First-principles data

ordered AlAs0.5Sb0.5 (P-4m2, no. 115), -0.75% biaxial strain in the (001) plane; DFT (LDA); harmonic mean of the directional hole effective masses: 0.180 m₀